Computed values

Within RPBE on r2SCAN geometries, vacancy-mediated migration of Sb in tantalum nitride (Ta₂N) in P-31m (on the Ta sublattice, in a pair with one Ta vacancy) (remark: not checked against measurements; the host rearranges differently round the pair and the lone vacancy) is found to have an impurity–vacancy binding energy (positive if attractive) of 1.33 eV.